crystal; symmetry; case; theory; result
Si5C3; Pm; +1% uniaxial strain along [100]; r2SCAN; "longest distance from Si to its first shell of neighbours 2.065 Å; mean transverse strain -0.172 %"
LuNi₄Si₄Y; C2/m, #12; biaxial ε_∥ = +1.5%, (001) plane; PBEsol; "longest distance from Si to its first shell of neighbours 2.407 Å; strain normal to the (001) plane -1.081 %"